Calculated properties

[PBEsol ΔSCF on r2SCAN+rVV10 geometries] OH-terminated α-cristobalite SiO2(101) bearing 4.9 single Si–OH groups per square nanometer, C atom (in a molecule with no bond to the surface; bonded to 4 C) of intact adsorbed tBuCOOH, coverage 0.61 per nm² (remark: its lab check passed, but had no case like this): C 1s XPS binding energy referred to the vacuum level of the surface before adsorption and calibrated to a single measured peak = 291.30 eV